DFT results

With MS1, we obtain for Au2InNi (I4/mmm, tetragonal) a formation energy per atom of -0.08 eV per atom.
Calculations on MnFe9CoPt (I4/mmm) (I4/mmm order with 0% unlike pairs) with r²SCAN yield a formation energy per atom of -0.09 eV per atom.